* hydroxylated monoclinic HfO2(001), with 7.6 bridging OH per nm², surface Hf atom (bonded to 6 O, and to Cl of the adsorbate; 1.1 Å below the adsorbate-free surface's top heavy atom) beside the adsorbed product of the step O-H* + HfCl4 → O-HfCl3* + HCl, coverage 0.95 per nm²: PBEsol ΔSCF on r2SCAN+rVV10 geometries (remark: its lab check passed, but had no case like this; its calibration, in a metal, may not carry over; the product may have lower forms; less sure for a transition metal in a compound) core-level Hf 4f7/2 binding energy (from the vacuum level of the adsorbate-free surface, calibrated to one measured line) 20.97 eV